Simulation summary

According to r2SCAN+rVV10, triclinic C₁₈H₁₃ClN₂O (No. 2) has an average net Bader charge per C atom of 0.14 e, an average net Bader charge per H atom of 0.12 e, an average net Bader charge per O atom of -1.16 e, an average net Bader charge per N atom of -1.32 e and an average net Bader charge per Cl atom of -0.26 e.
At the r2SCAN meta-GGA level, trigonal LaTiSbO₆ (No. 149) shows an average net Bader charge per La atom of 2.32 e, an average net Bader charge per Ti atom of 2.36 e, an average net Bader charge per Sb atom of 3.07 e and an average net Bader charge per O atom of -1.29 e.
According to r2SCAN+rVV10, monoclinic rubidium lithium zinc chloride (RbLiZnCl₄) (No. 11) has an average net Bader charge per Rb atom of 0.88 e, an average net Bader charge per Li atom of 0.91 e, an average net Bader charge per Zn atom of 1.15 e and an average net Bader charge per Cl atom of -0.74 e.
At the r2SCAN meta-GGA level, monoclinic intermetallic Mg₃Ag₄Sn₂ (No. 12) shows an average net Bader charge per Mg atom of 1.52 e, an average net Bader charge per Ag atom of -0.90 e and an average net Bader charge per Sn atom of -0.48 e.
According to r2SCAN+U, trigonal potassium nickel plutonium bromide (KNiPuBr₆) (No. 163) has an average net Bader charge per K atom of 0.87 e, an average net Bader charge per Ni atom of 1.06 e, an average net Bader charge per Pu atom of 1.96 e and an average net Bader charge per Br atom of -0.65 e.
At the r2SCAN meta-GGA level, hexagonal intermetallic Sr₄Al₅ (No. 194) shows an average net Bader charge per Sr atom of 1.18 e and an average net Bader charge per Al atom of -0.94 e.
At the r2SCAN meta-GGA level, BaNiPdGa (R3m) shows an average net Bader charge per Ba atom of 1.21 e, an average net Bader charge per Ni atom of -0.39 e, an average net Bader charge per Pd atom of -0.86 e and an average net Bader charge per Ga atom of 0.04 e.
At the r2SCAN meta-GGA level, Mg4NiPd3 (R-3m) shows an average net Bader charge per Mg atom of 1.58 e, an average net Bader charge per Ni atom of -1.25 e and an average net Bader charge per Pd atom of -1.69 e.
According to r2SCAN+U, orthorhombic magnesium iron oxide (MgFeO₃) (No. 62) has an average net Bader charge per Mg atom of 1.77 e, an average net Bader charge per Fe atom of 1.98 e and an average net Bader charge per O atom of -1.25 e.
At the r2SCAN meta-GGA level, monoclinic intermetallic SrMg₁₁Ag (No. 12) shows an average net Bader charge per Sr atom of 1.26 e and an average net Bader charge per Ag atom of -4.56 e.
At the r2SCAN meta-GGA level, KLiU2S5 (I4/mcm) shows an average net Bader charge per K atom of 0.84 e, an average net Bader charge per Li atom of 0.88 e, an average net Bader charge per U atom of 2.11 e and an average net Bader charge per S atom of -1.19 e.
At the r2SCAN meta-GGA level, rhombohedral intermetallic LaCoNi₂ (No. 166) shows an average net Bader charge per La atom of 1.44 e, an average net Bader charge per Co atom of -0.18 e and an average net Bader charge per Ni atom of -0.63 e.
According to r2SCAN meta-GGA, trigonal intermetallic Ti₃Cu₄Al₂ (No. 164) has an average net Bader charge per Ti atom of 1.11 e, an average net Bader charge per Cu atom of -1.24 e and an average net Bader charge per Al atom of 0.82 e.
At the r2SCAN meta-GGA level, orthorhombic intermetallic Ti₂Cu₃Al₃ (No. 47) shows an average net Bader charge per Ti atom of 1.14 e, an average net Bader charge per Cu atom of -0.97 e and an average net Bader charge per Al atom of 0.21 e.
According to r2SCAN meta-GGA, rhombohedral intermetallic LaY₂Ag₂Al₇ (No. 166) has an average net Bader charge per La atom of 1.41 e, an average net Bader charge per Y atom of 1.42 e, an average net Bader charge per Ag atom of -1.30 e and an average net Bader charge per Al atom of -0.24 e.
According to r2SCAN+rVV10, tetragonal Ba₄NTe₂ (No. 139) has an average net Bader charge per Ba atom of 1.24 e, an average net Bader charge per N atom of -1.87 e and an average net Bader charge per Te atom of -1.55 e.